Calculated properties

clean Si(001)-(2×1) surface, band of the Si-O stretch of OH bonded to Si (mixed with the motion of the slab's own bonds; bend of OH bonded to Si; one mode per cell) at the reacting site after the step H2O(g) → OH* + H* (at the two atoms of one dimer (bare Si and bare Si)), in-plane cell area of 2.4 nm² by PBEsol (remark: the product may have lower forms) -> harm. freq. 860 cm^-1
OH-terminated α-cristobalite SiO$_{2}$(101) with 4.9 single Si-OH groups per nm², band of the torsion of OH bonded to Hf (one mode per cell) at the reacting site after the step O-HfCl(OH)2* + H2O → O-Hf(OH)3* + HCl (earlier: HfCl4 binds at O-H and loses Cl as HCl, then H2O replaces the grafted group's Cl with OH, releasing HCl (twice)), in-plane cell area of 1.6 nm² by rev-vdW-DF2 (remark: such values missed their lab check in r2SCAN+rVV10; the product may have lower forms; less sure, as it couples to atoms that were held) -> harm. freq. 439 cm^-1
uncovered (111) face of iridium, band of the antisymmetric C-H stretch of CH3 bonded to Pt (6 modes per cell) at the reacting site after the step Pt(MeCp)Me3 → C9H15Pt* + H* (Pt(MeCp)Me3 dissociates at a C-H bond of the ring's methyl), in-plane cell area of 1.0 nm² by rev-vdW-DF2 (remark: such values missed their lab check in r2SCAN+rVV10; the product may have lower forms) -> intensity-weighted average harmonic wavenumber 3041 cm^-1
amorphous InGaZnO$_{4}$ slab bearing 6.9 OH per square nanometer of surface, band of the Ga-O stretch of O bonded to Ga and Mo (mixed with the Mo-O stretch of O bonded to Ga and Mo; one mode per cell) at the reacting site before the step O-H* + O-MoO2Cl* → (O)2MoO2* + HCl (earlier: MoO2Cl2 binds at O-H and loses Cl as HCl), in-plane cell area of 1.2 nm² by r2SCAN+rVV10 (remark: such values missed their lab check in r2SCAN+rVV10; one small patch, and a learned potential made the glass; less sure, as it couples to atoms that were held) -> harm. freq. 484 cm^-1, harmonic wavenumber ν̃ of the deuterated analogue (D instead of H) 479 cm^-1
uncovered (111) face of rhodium, band of the in-plane vibration of H bonded to three Rh (the higher in wavenumber of 2 such; one mode per cell) at the reacting site before the step Cl* + H* → HCl (earlier: HCl dissociates at a bond to H), in-plane cell area of 1.0 nm² by rev-vdW-DF2 (remark: such values missed their lab check in r2SCAN+rVV10) -> harm. freq. 762 cm^-1
β-Si3N4(0001) with 6.0 NH2 and 6.0 NH per nm², band of the twist of NH2 bonded to Hf and Si (mixed with the rock of NH2 bonded to Hf and Si; the lower in wavenumber of 2 such; one mode per cell) at the reacting site before the step N-HfCl(NH2)2* + NH3 → N-Hf(NH2)3* + HCl (earlier: HfCl4 binds at N-H and loses Cl as HCl, then NH3 replaces the grafted group's Cl with NH2, releasing HCl (twice)), 1.5 nm² cell by rev-vdW-DF2 (remark: such values missed their lab check in r2SCAN+rVV10) -> harm. freq. 924 cm^-1
4H-SiC (P63mc), B on Si's site next to B on Si's site, 4H polytype, charge -1, C1 symmetry, local vibrational mode: the 2nd highest of 5, mostly of atoms other than the defect's B and B, in a phonon gap by HSE06 at r2SCAN's lattice (remark: its lab check passed, but had no case like this) -> harm. freq. 721 cm^-1
wurtzite aluminum nitride, B-Hf pair (B$_{Al}$–Hf$_{Al}$), charge +1, C1 symmetry, local vibrational mode: the highest of 2, mainly a stretch of N-B, in a phonon gap by HSE06 at r2SCAN's lattice (remark: its lab check passed, but had no case like this) -> harm. freq. 615 cm^-1
wurtzite GaN (P63mc), Al on Ga's site next to interstitial N, charge 0, C1 symmetry, local vibrational mode: the 6th highest of 6, in a phonon gap by r2SCAN (remark: its lab check passed, but had no case like this) -> harm. freq. 380 cm^-1, harmonic frequency ω with nitrogen-15 substituted for the defect's nitrogen-14 atom 378 cm^-1, harmonic LVM frequency (¹⁵N instead of ¹⁴N on one atom 1.37 Å away from the defect nitrogen) 379 cm^-1
bare Ru(0001), band of the antisymmetric C-H stretch of CH3 bonded to Al (2 modes per cell) at the reacting site after the step AlMe3 → AlMe2* + Me*, 1.0 nm² cell by r2SCAN+rVV10 (remark: such values missed their lab check in r2SCAN+rVV10; the product may have lower forms) -> intensity-weighted average harmonic wavenumber 3088 cm^-1, Morse-corrected vibrational frequency 2959 cm^-1, harmonic wavenumber ν̃ of the deuterated analogue (D instead of H) 2284 cm^-1
clean Ge(100)-p(2×2) with buckled dimers, band of the rock of CH3 bonded to N (mixed with the rock of CH3 bonded to C; the lower in wavenumber of 2 such; 4 modes per cell) at the reacting site after the step Hf(NEtMe)4 → Hf(NEtMe)3* + NEtMe*, in-plane cell area of 1.3 nm² by rev-vdW-DF2 (remark: the product may have lower forms) -> intensity-weighted average harmonic wavenumber 1088 cm^-1
hydroxylated monoclinic HfO2(-111), with 2.3 terminal OH and 2.3 bridging OH per nm², band of the torsion of OH bonded to Hf (one mode per cell) at the reacting site before the step O-H* + ZrCl4 → O-ZrCl3* + HCl, 1.3 nm² cell by r2SCAN+rVV10 (remark: such values missed their lab check in r2SCAN+rVV10) -> harm. freq. 534 cm^-1, harmonic wavenumber ν̃ of the deuterated analogue (D instead of H) 403 cm^-1
uncovered (110) face of molybdenum, band of the antisymmetric C-H stretch of CH3 bonded to C (mixed with the antisymmetric C-H stretch of CH2 bonded to C and Zn; the 2nd highest in wavenumber of 3 such; one mode per cell) at the reacting site after the step ZnEt2 → ZnEt* + Et*, in-plane cell area of 1.1 nm² by r2SCAN+rVV10 (remark: such values missed their lab check in r2SCAN+rVV10; the product may have lower forms) -> harm. freq. 3061 cm^-1, Morse-corrected vibrational frequency 2929 cm^-1, harmonic wavenumber ν̃ of the deuterated analogue (D instead of H) 2264 cm^-1
alpha-quartz germanium dioxide, Al-Si pair (Al$_{Ge}$–Si$_{Ge}$), charge -1, C1 symmetry, local vibrational mode: the 8th highest of 11, in a phonon gap by r2SCAN (remark: its lab check passed, but had no case like this) -> harm. freq. 411 cm^-1, harmonic vibrational frequency with silicon-30 substituted for the defect's silicon-28 atom 408 cm^-1
hydroxylated α-Al2O3(0001), with 15.3 bridging OH per nm², band of the rock of CH3 bonded to Al (the higher in wavenumber of 2 such; 2 modes per cell) at the reacting site after the step O-SiMe3* + AlMe3 → O-AlMe2* + SiMe4 (earlier: SiMe3(NMe2) binds at O-H and loses NMe2 as HNMe2), 1.4 nm² cell by rev-vdW-DF2 (remark: such values missed their lab check in r2SCAN+rVV10; the product may have lower forms) -> intensity-weighted average harmonic wavenumber 716 cm^-1
rocksalt magnesium oxide, B-N pair (B$_{Mg}$–N$_{O}$), charge 0, Cs symmetry, local vibrational mode: the highest of 4, shared by the defect's B and N by r2SCAN (remark: its lab check passed, but had no case like this) -> harm. freq. 1224 cm^-1, harmonic frequency ω with nitrogen-15 substituted for the defect's nitrogen-14 atom 1211 cm^-1, harmonic vibrational frequency with the defect's ¹¹B replaced by ¹⁰B 1262 cm^-1